First-principles data

Crystal	System	Method	Remark	Transition-state energy relative to the separated reactants [eV]	Activation barrier from the adsorbed state [eV]	Inhibitor-induced shift in transition-state energy (inhibited minus uninhibited surface, each at its best site) [eV]
methylated a-SiO2 slab modeling SiOCH, bearing 2.8 Si-CH3 groups and 1.4 OH groups per nm²	reaction O-H* + RuCpEt(CO)2 → O-Ru(C5H5)(CO)2* + C2H6 (RuCpEt(CO)2 = dicarbonyl(cyclopentadienyl)(ethyl)ruthenium) at a full inhibitor layer of (dimethylamino)trimethylsilane (bound by SiMe3(NMe2) + H* → SiC3H9* + C2H7N; 0.7 per nm²), A = 1.45 nm² per cell	r2SCAN+rVV10	not checked against measurements; a higher saddle may lie on the way; an unconfirmed saddle; one patch of a glass that a learned potential made; the slab may have a lower form	2.20	2.82	1.36